Calculated properties

crystal & case & theory & remark & result \\
\hline
zincblende ZnSe & missing Se atom, μ$_{tot}$(q = +2) = 0 μB, μ$_{tot}$(q = +1) = 1 μB & DD-r²SCAN & one charge is never the lowest (negative U) & mass-weighted displacement ΔQ between charge states +2 and +1 8.23 amu^½ Å; maximum atomic displacement between charge states +2 and +1 0.84 Å \\
unmodified nickel (111) & ordered monolayer of the phosphonic acid C12H24F3O3P (R-PO(OH)2 → RPO3H* + ½ H2, R = 12,12,12-trifluorododecyl), 3.21 × 10¹⁴ molecules/cm², 1 per cell & BEEF-vdW on rev-vdW-DF2 geometries & this kind of calculation missed its lab check; such changes were mostly too negative & ΔWF upon coating -0.60 eV \\